{"compound": "3C-SiC", "space_group": "F-43m, No. 216", "system": "Si_i defect, 3C polytype, charge +2, spin 1, about C3v symmetry, nucleus: Si with 4 C at 1.83 Å and 6 Si at 2.38 to 2.40 Å, part of the defect and with the most spin", "method": "PBEsol on HSE06 geometries", "remark": "the ground state is unsure; the cell is far too small for this state; the isotropic part lacks core polarization", "²⁹Si isotropic hf coupling (Axx + Ayy + Azz)/3 [MHz]": -1.86, "axial component b of the ²⁹Si hyperfine tensor (A∥ = a + 2b) [MHz]": 0.91}